First-principles data

bixbyite In2O3 (Ia-3), vacancy on O's site, charge +2 by DFT (PBEsol) (remark: a lower structure may have been missed; this charge state may not be the stable one) -> distance from the vacant site to In (the nearest In) 2.32 Å, distance from the vacant site to In (the 2nd to 3rd nearest In) 2.38 Å, distance from the vacant site to In (the 4th nearest In) 2.48 Å, distance from the vacant site to O (the nearest O) 2.56 Å, distance from the vacant site to O (the 2nd nearest O) 2.62 Å, distance from the vacant site to O (the 3rd nearest O) 2.66 Å
zinc-blende InP (No. 216), P vacancy, defect charge of +1 by r2SCAN meta-GGA (remark: a lower structure may have been missed; this charge state may not be the stable one) -> distance from the vacant site to In (the 2 nearest In) 2.16 Å, distance from the vacant site to In (the 3rd to 4th nearest In) 2.93 Å